DFT results

Q: What does optB88-vdW on rev-vdW-DF2 geometries give for an ordered monolayer of the phosphonic acid C4H11O3P (R-PO(OH)2 → RPO3H* + H*, R = butyl, H* on a surface anion) on clean AlN(10-10) (surface density 3.24 molecules per nm², 1 in each cell) (remark: not checked against measurements; protons moved, so the layer isn't quite the equation's product)?
A: The average reaction energy per adsorbate (uncoated surface and gas as reference, negative = favourable) is -7.07 eV.

Task: estimate the HSE06 on r2SCAN geometries result for Nb-doped MgZnO<sub>2</sub> (Pmc2₁), 6.25% Nb_Mg, 1.3×10²¹ cm⁻³ (ordered-alloy model without spin-orbit coupling, periodic arrangement of neutral dopant atoms, undoped bulk r2SCAN cell dimensions) (remark: not checked against measurements).
Answer: Fermi level position above the conduction band edge of the undoped host in the rigid-band approximation (RBA) at the same electron count 1.103 eV and electronic density of states at E<sub>F</sub> from the undoped band structure, rigidly filled with the same number of conduction electrons 2.2e+21 per eV per cm³

Q: What does LDA on r2SCAN+rVV10 geometries give for an isolated slab with 6 metal-atom layers built from bulk ferroelectric Pca21 HfO<sub>2</sub> in the (100) orientation (polarization ∥ c, clean 1 × 2 supercell (51 Å²), 1 Zr in place of Hf, middle layers) (remark: not checked against measurements)?
A: The solution energy (taking up monoclinic ZrO2 and giving off monoclinic HfO2) is -0.015 eV per Zr and the absolute change in vacuum-level offset upon doping is 0.03 eV.

Q: What does r2SCAN with half a core hole give for an O atom (neighbours Ga at 1.88 Å (which has 4 O), Ga at 1.93 Å (4 O), In at 2.13 Å (6 O); 1.45 Å from the defect) at an O vacancy (charge +2; the missing O was bonded to 1 In and 2 Ga; nearest metals Ga at 1.7 Å, In at 2.3 Å, Ga at 2.9 Å, Ga at 3.0 Å and In at 3.5 Å) in amorphous phase of In-Ga-Zn-O with 3:2:1 cation stoichiometry (broadening of 1 eV, energy axis shifted so the ZnO peak matches experiment) (remark: not checked against measurements; a learned potential made the glass)?
A: The O K-edge XAS peak cross-section (1st of 2 peaks) is 1.21 Mb and the σ<sub>abs</sub> at O K-edge peak 2 of 2 is 1.04 Mb.

Q: What does r2SCAN give for an O atom (bonded to 1 In and 3 Zn; 2.54 Å from the defect) at interstitial H (charge -1; as a hydroxyl; nearest metals Zn at 2.3 Å, Zn at 2.4 Å, Zn at 2.5 Å, In at 2.5 Å and Zn at 2.8 Å) in amorphous phase of In-Ga-Zn-O with 5:1:6 cation stoichiometry (remark: such values missed their lab check; a learned potential made the glass; it may ionize in a larger cell; metals trap two of the electrons, and in HSE06 such forms are almost never as stable as charge +1)?
A: The NQCC C_Q for ¹⁷O is -1.75 MHz and the electric field gradient asymmetry parameter is 0.51.

Q: What does LAK on r2SCAN geometries give for a Zn atom (with a share of the trapped electrons; neighbours O at 1.90, 2.03 and 2.09 Å; nearest metal Zn at 2.43 Å; 2.95 Å from the defect) at interstitial H (charge -1; as a hydroxyl; nearest metals Zn at 2.5 Å, Zn at 2.5 Å, In at 2.7 Å, In at 2.9 Å and Zn at 3.0 Å) in amorphous ternary oxide containing indium and zinc in a mole ratio of 1 to 2 (remark: such values missed their lab check; a learned potential made the glass; it may ionize in a larger cell; metals trap two of the electrons, and in HSE06 such forms are almost never as stable as charge +1; includes a lasting rearrangement of the glass)?
A: The ⁶⁷Zn quadrupolar coupling constant C_Q is -19.1 MHz and the electric field gradient asymmetry parameter is 0.63.

Task: estimate the optB88-vdW//rev-vdW-DF2 result for the decomposition of SiClF<sub>3</sub>* into SiClF<sub>2</sub>* and F* over the Mo/Si-terminated (110) facet of MoSi<sub>2</sub> in its tetragonal phase (remark: not checked against measurements).
Answer: energy change of the surface reaction, each species adsorbed on its own -0.63 eV

Q: What does TASK give for interstitial Si near the interface of SiO2 on Si(001) (model 3) (2.3 Å into the amorphous SiO2 from interface 1, bonded to 2 O + 2 Si at charge +2, bonded to 3 Si at charge -2) (remark: one site in one model; includes a wider rearrangement of the stack; the defect moves or rebonds away from this site; not converged with the cell's size; its depth differs with its charge; the same calculation in HSE06 missed its lab check)?
A: The effective correlation energy U (negative for negative-U behavior), charge state +1 is -1.95 eV, the effective correlation energy U (negative for negative-U behavior), charge state 0 is 4.97 eV and the effective correlation energy U (negative for negative-U behavior), charge state -1 is -0.75 eV.

Task: estimate the r2SCAN ΔSCF on r2SCAN+rVV10 geometries result for a C atom (bonded to 3 H and C) of intact adsorbed EtI on hydroxylated monoclinic ZrO2(-111), with 4.5 bridging OH per nm² (coverage 0.75 per nm²) (remark: its lab check passed, but had no case like this).
Answer: C 1s core ionization energy (relative to the vacuum level of the surface with no adsorbate, calibrated using one experimental peak) 290.27 eV

Task: estimate the DD-PBE0 on HSE06 geometries result for chromium incorporated on the silicon sublattice in sinoite (Si<sub>2</sub>N<sub>2</sub>O) (charge +1, spin 1/2, about C1 symmetry, nucleus: Si with 1 O at 1.61 Å and 3 N at 1.70 to 1.77 Å, 3.0 Å from the atom with the most spin) (remark: the isotropic part lacks core polarization).
Answer: ²⁹Si Fermi contact term -24.4 MHz and ²⁹Si dipolar hyperfine coupling T (A∥ = a<sub>iso</sub> + 2T) -2.14 MHz

Task: estimate the r2SCAN result for carbon incorporated on the phosphorus sublattice complexed with carbon incorporated on the phosphorus sublattice in zinc-blende InP (charge +2, atom: C with 1 C at 1.26 Å and 3 In at 2.35 to 2.53 Å, part of the defect) (remark: leaves out electrons in basins with no nucleus).
Answer: ground-state q<sub>Bader</sub>(C) -0.21 e

Task: estimate the r2SCAN on HSE06 geometries result for the sodium interstitial complexed with nitrogen incorporated on the oxygen sublattice in α-quartz SiO<sub>2</sub> (charge -1, spin 1/2, about C1 symmetry, nucleus: Na with 3 O at 2.25 to 2.27 Å and 1 N at 2.28 Å, part of the defect, 2.8 Å from the atom with the most spin) (remark: this charge is never the stable one; the isotropic part lacks core polarization).
Answer: ²³Na isotropic hyperfine coupling constant 97.2 MHz and axial component (A∥ − A<sub>iso</sub>)/2 of the sodium-23 hyperfine tensor 8.10 MHz